Calculated properties

## near-interfacial As-centered dangling bond (back-bond atoms: 2 Ga) in Al2O3-covered, As-terminated GaAs(001), 0.7 Å into the GaAs from interface 1, the upper As-terminated (001) face of GaAs against Al2O3, total charge +1, reaction: As-H → bare As + H in a nearby bond
DFT-r2SCAN results
remark: one path at one site in one model; the bonds that change differ from those named; not checked against measurements
energy of the initial state relative to the neutral passivated site alone and a hole at the valence edge of GaAs: 0.32 eV
final-state energy relative to the neutral passivated site and a hole at the GaAs valence-band maximum: 1.18 eV

## α-cristobalite SiO2(101) at a hydroxyl coverage of 4.9 nm⁻² (one OH per silanol Si), reaction O-BH2* + NH3 → O-BH(NH2)* + H2 (co-reactant's ligand exchange; following O-H* + BH3 → O-BH2* + H2; the grafted B is bonded to one O of the surface), cell area 1.63 nm²
transition-state theory on RPBE//r2SCAN+rVV10 results
remark: r2SCAN+rVV10 missed its lab check on barriers
log10 of the reaction rate per free site (s⁻¹) from the gas phase at 1 Torr and 300 °C: -2.1
log10 of the reaction rate per free site (s⁻¹) from the gas phase at 1 Torr and 400 °C: -1.7
log10 k for the surface reaction of the adsorbed reactant (k in s⁻¹, 100 °C): -1.5
log10 k for the surface reaction of the adsorbed reactant (k in s⁻¹, 200 °C): 1.4
log10 k for the surface reaction of the adsorbed reactant (k in s⁻¹, 300 °C): 3.3
log10 k for the surface reaction of the adsorbed reactant (k in s⁻¹, 400 °C): 4.6

## gaseous TeH(NiPr2), name: (diisopropylamido)hydridotellurium
PBE0-D3(BJ)//ωB97X-D3(BJ) results
remark: not checked against measurements; the ion is at best metastable
first adiabatic ionization energy: 6.97 eV

## a-InGaZnO (In:Ga:Zn = 2:1:2), Zn atom (bonded to 4 O; 3.84 Å from the defect) at an O vacancy (charge 0; the missing O was bonded to 3 In and 1 Zn; nearest metals In at 1.7 Å, Zn at 1.8 Å, In at 2.1 Å, In at 2.6 Å and Zn at 3.5 Å)
LAK on r2SCAN geometries results
remark: such values missed their lab check; a learned potential made the glass
⁶⁷Zn NMR quadrupolar coupling parameter C_Q: -24.5 MHz

## otherwise pristine mixed-dimer GaP(001)(2×4), reaction Cl* + H* → HCl(g) (recombinative desorption) at the two atoms of one dimer (Ga-Cl and P-H), cell area 2.36 nm²
r2SCAN+rVV10 results
Δμ_z per cell (z outward, surface after the step minus surface before, any gaseous product removed): 0.42 e Å

## amorphous indium zinc oxide with an atomic In:Zn ratio of 1:3, O atom (neighbours Zn at 1.89 Å (which has 3 O), Zn at 1.95 Å (4 O), Zn at 1.97 Å (5 O), In at 2.14 Å (5 O); 2.17 Å from the defect) at an O vacancy (charge 0; the missing O was bonded to 1 In and 3 Zn; nearest metals In at 1.7 Å, Zn at 1.8 Å, Zn at 2.1 Å, Zn at 2.5 Å and In at 3.3 Å), spectrum broadened by 1 eV, photon energies calibrated using the experimental ZnO peak
r2SCAN with a full core hole results
remark: not checked against measurements; a learned potential made the glass; it may ionize in a larger cell
O K-edge XAS peak cross-section (1st of 3 peaks): 0.79 Mb
σ_peak (O K-edge, 2nd of 3 peaks): 0.64 Mb
σ_peak (O K-edge XAS, peak 3 of 3): 0.69 Mb

## amorphous gallium zinc oxide with an atomic Ga:Zn ratio of 5:1, O atom (neighbours Ga at 1.86 Å (which has 3 O), Ga at 1.88 Å (5 O), Ga at 1.96 Å (5 O); 3.44 Å from the defect) at an O vacancy holding one H (charge 0; as H on metal; the missing O was bonded to 3 Ga and 1 Zn; nearest metals Ga at 1.6 Å, Ga at 1.9 Å, Ga at 2.0 Å, Zn at 2.6 Å and Ga at 3.5 Å)
DFT-r2SCAN results
remark: a learned potential made the glass; this form is never the stable one in HSE06
s contribution to the local spin moment in the PAW sphere: 0.007 electrons
p-electron spin moment of the atom within its PAW sphere: 0.045 electrons

## Ni deposition on an Ni(111) substrate by thermal ALD with sequential exposures to NiCl2 and then Al(CH3)3, doses: 10 Pa for 2 s then 100 Pa for 10 s, with 5 s purges
a mean-field microkinetic model on RPBE//rev-vdW-DF2 (worse than guessing on published processes) results
remark: this model missed its lab check; growth may be false or begin too cold, as the functionals may put it too far downhill; saturation is unsure, as dense layers rebuild the surface; no growth of Ni, with solid C favoured; not yet steady
net Ni GPC at 300 °C: 0.054 atoms/nm²

## excess oxygen atom in a-W4N, single cell, lowest-energy site, W neighbors at 1.99, 2.02, 2.08 and 2.11 Å, no ZPE
PBEsol on rescaled r2SCAN geometries results
remark: not checked against measurements; a site's energy may be too low, if the glass itself settled; a most stable site has a host atom moved to another place, and a lower one may have been missed; a learned potential made the glass
E_sol (most stable site, per atom, vs. triplet O2 gas): -2.69 eV

## reaction IrCp(CO)2* → IrCp(CO)* + CO* on Ir(211) precovered with 7.7 NH per nm², supercell area of 1.82 nm²
harmonic transition-state theory on optB88-vdW//rev-vdW-DF2 results
remark: the same calculation in rev-vdW-DF2 missed its lab check on clean surfaces' barriers; may be too fast, as any rise to the separated fragments isn't counted
log10(k_f/s⁻¹) at 200 °C: 8.7
log10(k_f/s⁻¹) at 300 °C: 9.4
log10(k_f/s⁻¹) at 400 °C: 10.0
log10(reaction probability per collision from the gas) at 300 °C, site blocking by the layer ignored: 0.0

## a-InGaZnO (In:Ga:Zn = 2:1:3), O atom (bonded to 1 In and 3 Zn at 1.95 to 2.25 Å), defect-free quenched configuration #7
r2SCAN with semicore states results
remark: such values missed their lab check; a learned potential made the glass
¹⁷O quadrupolar coupling constant C_Q: 2.06 MHz

## HfO2/SiO2 on strained Si0.75Ge0.25(001) lattice-matched in plane to Si, Si atom (bonded to 3 Si at 2.35 to 2.39 Å; 2.1 Å from the defect's centre; 3.0 Å into the Si0.75Ge0.25 from the Si0.75Ge0.25/SiO2 interface at the channel's upper face) at a Si vacancy (charge -2; 1.7 Å into the Si0.75Ge0.25 from the Si0.75Ge0.25/SiO2 interface at the channel's upper face) in a stack
HSE06 ΔSCF results
remark: atoms' shifts narrowly missed their lab check; one small model of the interface; the alloy is an ordered stand-in; atoms move off their sites; the frozen core made Si's shifts 12% too large in test molecules
ΔE_B(Si 2p) with respect to the mean E_B inside the Si0.75Ge0.25 without the defect: -1.43 eV

## cleavage of the Si–N bond in the silicon nitride model cluster Si(NHSiH3)2(NH2)-NHSiH3 by aqueous HF2⁻ in the presence of NH4⁺, associative route in 1 M pre-associated etchant with 3 extra explicit solvent waters
B3LYP-D4/C-PCM results
remark: this method missed its lab check; probably overstates the barrier, as another protonated group would leave first; ωB97M-V's Si-N barriers are far below those from measured etch rates
Gibbs free energy increase at 25 °C between the two points that define the ωB97M-V barrier: 41.5 kJ/mol

## hexagonal ZnO in P6_3mc, Cd replacing Zn at a mixed edge–screw threading dislocation with an a+c Burgers vector, 1/3⟨11-23⟩(1-100) slip system, dislocation line along [0001], lowest-energy core configuration found, 1 defect per 10.4 Å of dislocation length
HSE06 on r2SCAN geometries results
remark: the same calculation in r2SCAN missed its lab check in Si; may not be converged with the cell's size
defect–dislocation binding energy for q = 0, positive for attraction: 0.58 eV

## amorphous indium zinc oxide with an atomic In:Zn ratio of 1:1, O atom (bonded to 1 In and 3 Zn; 3.10 Å from the defect) at an O vacancy with one H 2.3 Å away (charge -1; as H on metal; the missing O was bonded to 1 In and 3 Zn; the metals nearest to the vacant site are In at 1.5 Å, Zn at 1.7 Å, Zn at 1.9 Å, Zn at 2.4 Å and Zn at 3.4 Å)
DFT-r2SCAN results
remark: such values missed their lab check; a learned potential made the glass; it may ionize in a larger cell; metals trap two of the electrons, and in HSE06 such forms are almost never as stable as charge +1
¹⁷O quadrupolar coupling constant C_Q: -2.36 MHz
quadrupolar asymmetry: 0.67

## O vacancy in amorphous In–Sn–Zn–O with a cation ratio In:Sn:Zn of 1:1:1, mean value over the sites
r2SCAN + transition-state theory results
remark: a learned potential made the glass; not checked against measurements
log10(rate/s⁻¹) at T = 100 °C, vacancy migration by the lowest-barrier single hop, charge +2: 5.3
log10(rate/s⁻¹) at T = 250 °C, vacancy migration by the lowest-barrier single hop, charge +2: 7.5
log10(rate/s⁻¹) at T = 400 °C, vacancy migration by the lowest-barrier single hop, charge +2: 8.7